Calculated properties

La7Pt3 in P63mc was studied in r2SCAN, where its formation energy equals -0.84 eV per atom.
Within r2SCAN, Co5 Mg1 Ti4 in P4/mmm is found to have a formation energy of -0.32 eV per atom.